Formula & Space group & Theory & Result \\
\hline
K$_4$Sm$_3$BiS$_8$ & R$\bar{3}$m, no. 166 & r2SCAN+rVV10 & convex hull distance ΔE$_{hull}$ 0.0 meV/atom; ρ 4.18 g/cc; ΔE$_f$ with SOC -1.849 eV per atom \\
Mg2Rh5B2P & P4/mbm & r2SCAN meta-GGA & heat of formation -0.7 eV per atom \\
FrBH4 & F-43m & r2SCAN meta-GGA & convex hull distance ΔE$_{hull}$ 0.0 meV/atom; ρ 3.74 g/cc; ΔE$_f$ with SOC -0.431 eV per atom \\
ZrNi$_2$Zn & P6$_3$/mmc, no. 194 & r2SCAN meta-GGA & reflectivity for light of wavelength 450 nm 47 %; reflectivity for light of wavelength 550 nm 49 %; reflectivity for light of wavelength 633 nm 55 %; reflectivity for light of wavelength 650 nm 56 % \\
Pd$_8$GaSn$_2$ & Immm, no. 71 & r2SCAN meta-GGA & occupation n_4d per Pd atom 9.4; palladium 4d band centre (filled states only, Fermi level at zero) -2.85 eV; occupation n_4s per Ga atom 1.2; gallium 4s band centre (filled states only, Fermi level at zero) -6.84 eV; occupation n_4p per Ga atom 2.0; gallium 4p band centre (filled states only, Fermi level at zero) -3.79 eV \\
GaVMo3S8 & R3m & r2SCAN shifted to the HSE06 gap & refractive index in the long-wavelength limit 3.81; high-frequency dielectric constant 14.5; refractive index at 589 nm 3.56; birefringence in the long-wavelength limit 0.387; Δn at 589 nm 0.126; direct optical absorption onset E$_{onset}$ at 1 μm⁻¹ 0.67 eV \\
C$_8$N$_2$F$_4$ & P2$_1$2$_1$2$_1$, no. 19 & r2SCAN+rVV10 & electron effective mass along [100] 1.6 m0; effective electron mass in the b direction 21 m0; effective electron mass in the c direction 36 m0 \\
SrCa$_2$TeO$_6$ & P2$_1$/c, no. 14 & r2SCAN meta-GGA & out-of-plane hole effective mass (⊥ ab) 2.5 m0; hole effective mass along the b axis 5.9 m0; effective mass of holes in the a direction 6.3 m0 \\